## pristine molybdenum (110) substrate, surface Mo atom (bonded to H and 10 Mo, and to C and Pt of the adsorbate; 0.1 Å above the adsorbate-free surface's top heavy atom) beside intact adsorbed Pt(MeCp)Me3, coverage 0.89 per nm²
RPBE ΔSCF on r2SCAN+rVV10 geometries results
remark: its lab check passed, but had no case like this; partly dissociated, with a bond stretched by over 18%
molybdenum 3d5/2 electron binding energy below the Fermi level after calibration against a single experimental peak: 227.90 eV
Mo 3d5/2 binding energy shift relative to the substrate peak: 0.00 eV